First-principles data

r²SCAN+rVV10 run on SrAl4Se7 (strontium aluminum selenide) in Pmn21, No. 31 finished: calculated derivative of the smallest direct gap with respect to ln V = 2.88 eV, bulk modulus (K) = 23.2 GPa
r²SCAN run on Hf(AsO4)F in C2/m finished: calculated derivative of the smallest direct gap with respect to ln V = -7.38 eV, bulk modulus (K) = 125 GPa
r²SCAN+U run on rhodonite (MnSiO3) finished: calculated derivative of the smallest direct gap with respect to ln V = -0.20 eV, d(log moment)/d(log volume) = 0.05, bulk modulus (K) = 101 GPa [measured: MnSiO3 (clinopyroxene P21/c): bulk modulus 102 GPa]
r²SCAN+U run on Bi2NiO6 (bismuth nickel oxide) in P42/mnm, No. 136 finished: calculated derivative of the smallest direct gap with respect to ln V = -1.89 eV, d(log moment)/d(log volume) = 0.05, bulk modulus (K) = 150 GPa
r²SCAN+U run on La2Co2O7 (lanthanum cobalt oxide) in I-4, No. 82 finished: calculated derivative of the smallest direct gap with respect to ln V = -0.26 eV, d(log moment)/d(log volume) = 0.43, bulk modulus (K) = 130 GPa
r²SCAN run on CuAl2P4O14 in P21/c, No. 14 finished: calculated derivative of the smallest direct gap with respect to ln V = -1.62 eV, d(log moment)/d(log volume) = 0.03, bulk modulus (K) = 77.3 GPa
r²SCAN run on KC4N3 in P-1 finished: calculated derivative of the smallest direct gap with respect to ln V = 0.01 eV, bulk modulus (K) = 9.9 GPa
r²SCAN run on AgRuO3 (silver ruthenium oxide) in R-3c, No. 167 finished: calculated derivative of the smallest direct gap with respect to ln V = 1.65 eV, d(log moment)/d(log volume) = 0.28, bulk modulus (K) = 106 GPa
r²SCAN+U run on Fe2Sr3O4Cl2 in I4/mmm, No. 139 finished: calculated derivative of the smallest direct gap with respect to ln V = 0.10 eV, d(log moment)/d(log volume) = 0.05, bulk modulus (K) = 66.3 GPa
r²SCAN run on SiO2 in C2221, No. 20 finished: calculated derivative of the smallest direct gap with respect to ln V = -1.92 eV, bulk modulus (K) = 18.5 GPa [measured: SiO2 (amorphous, fused silica): bulk modulus 36.6 GPa]
r²SCAN+rVV10 run on Cu2WSe4 (copper tungsten selenide) in P-42m, No. 111 finished: calculated derivative of the smallest direct gap with respect to ln V = 0.38 eV, bulk modulus (K) = 23.0 GPa
r²SCAN+rVV10 run on C6H7N3OS in P-1, No. 2 finished: calculated derivative of the smallest direct gap with respect to ln V = 0.88 eV, bulk modulus (K) = 13.9 GPa